Crystal & Space group & System & Functional & Shortest distance from Co to the nearest Co [Å] & Shortest distance from Co to the nearest Ti [Å] & Shortest distance from Co to the nearest Si [Å] & Shortest distance from Ti to the nearest Ti [Å] & Shortest distance from Ti to the nearest Si [Å] & Shortest distance from Si to the nearest Si [Å] \\
\hline
Si2 Ti1 & Fddd, orthorhombic & randomly placed Co atoms on Ti sites, 9% of Ti sites, equivalent to 2.9 per 100 total lattice sites & PBEsol & 3.33 & 3.09 & 2.37 & 3.08 & 2.48 & 2.45 \\